Simulation summary

The reaction F* + RuO4 → RuO4F* (bound by one of its O in the place of that F) on amorphous HfO2 with 6.7 × 10¹⁴ F atoms/cm² (A = 1.19 nm² per cell) was studied in optB88-vdW//r2SCAN+rVV10 (remark: r2SCAN+rVV10 missed its lab check on barriers; one patch of a glass that a learned potential made; the slab has a lower form), where its activation barrier (from the adsorbed state) equals 1.68 eV and its transition-state energy (relative to the separated reactants) equals 0.71 eV. an O vacancy in amorphous In-Ga-Zn oxide (In:Ga:Zn = 2:1:3) (162-atom sample no. 5) was studied in HSE06 (relaxed in HSE06) (remark: a learned potential made the glass; not checked against measurements; the RPA puts such levels lower in energy), where its transition level below conduction band (+2/0, between each charge's most stable site) equals -0.27 eV. Within DFT-r2SCAN, nitrogen substituting for oxygen in amorphous indium gallium zinc oxide (In:Ga:Zn = 1:3:2) (O position, pre-defect bond distances (Å): 1.79 (Ga), 1.94 (Zn), 2.10 (Zn), 2.41 (In)) (remark: a learned potential made the glass; not checked against measurements, and a related check on crystals missed; a single hole may be bound too weakly; one site in one model; includes a lasting rearrangement of the glass) is found to have an effective correlation energy U of 0.11 eV. The etch step (*O)3SiF + CF4(g) → (*O)2SiF2 + *OCF3 (CF4 breaking the Si-O back bond) on SiO2(101) (α-cristobalite, 4.9 F/nm²) (simulation cell of 1.63 nm²) was studied in transition-state theory on RPBE//r2SCAN+rVV10 (remark: r2SCAN+rVV10 missed its lab check on barriers), where its log10 of the rate of crossing the barrier in s⁻¹ (from the gas at 1 Torr, per free site, 25 °C) equals -61.3, its log10 of the rate of crossing the barrier in s⁻¹ (from the gas at 1 Torr, per free site, 250 °C) equals -34.0 and its log10 of the rate of crossing the barrier in s⁻¹ (from the gas at 1 Torr, per free site, 600 °C) equals -19.2. An In atom (neighbours O at 2.03, 2.09, 2.11, 2.22 and 2.26 Å; nearest metal Zn at 3.07 Å; 2.07 Å from the defect) at an O vacancy (charge +2; the missing O was bonded to 3 In; nearest metals In at 2.1 Å, In at 2.2 Å, In at 2.2 Å, Zn at 3.0 Å and In at 3.2 Å) in amorphous form of InGaZnO4 was studied in DFT-r2SCAN (remark: such values missed their lab check, which had only other elements; a learned potential made the glass), where its quadrupole coupling C_Q of ¹¹⁵In equals -213 MHz and its field-gradient asymmetry η equals 0.57. Within r2SCAN ΔSCF on r2SCAN+rVV10 geometries, a surface Ti atom (bonded to 5 N, and to F of the adsorbate; 0.1 Å above the adsorbate-free surface's top heavy atom; one of 2 alike) beside reacted F2 (split into 2 × F (on Ti)) on clean TiN(100) slab (adsorbed at a surface density of 0.86 × 10¹⁴ per cm²) (remark: its lab check passed, but had no case like this; other products may be lower) is found to have a core-level Ti 2p3/2 binding-energy shift (relative to the substrate's own line) of 0.90 eV, an initial-state part of the Ti 2p3/2 shift (relative to the substrate's own line) of 0.82 eV and a final-state (screening) part of the Ti 2p3/2 shift (relative to the substrate's own line) of 0.08 eV. polar orthorhombic (Pca21) ZrO2 with Ga on 12.5% of the cation sites and Ta on 12.5% of the cation sites (stress-free, one quasi-random Zr24Ga4Ta4O64 cell, single domain, axis 1 the long one and 3 along the polarization as counted from fluorite) was studied in r2SCAN+rVV10 (remark: linear only in small strains), where its clamped-ion elastic constant C33 equals 446 GPa. Within B2GP-PLYP-D3(BJ)//ωB97X-D3(BJ), the gas-phase ion-pair formation e⁻ + Si(SiMe3)Cl3 → SiCl3⁻ + SiMe3⁺ + e⁻ (remark: not checked against measurements) is found to have a thermochemical threshold energy at 0 K of 6.89 eV.